Simulation summary

r2SCAN+SOC run on Ga1 Sc3 Zn2 (P4/mmm), (110) facet, film thickness 9.3 Å finished: surface energy γ = 1.4 J/m²
PBEsol run on CaY3 (P-6m2), (11-20) surface, 7.2 Å film finished: surface energy γ = 0.9 J/m²
HISS run on barium metaniobate (BaNb₂O₆) (C2/m), (110) facet, film thickness 10.8 Å (remark: doubtful: it includes the strain energy of another functional's geometry) finished: surface energy γ = 0.6 J/m²
r2SCAN run on Ge1 Pd2 (I4/mmm), (101) facet, film thickness 13.3 Å finished: surface energy γ = 0.9 J/m²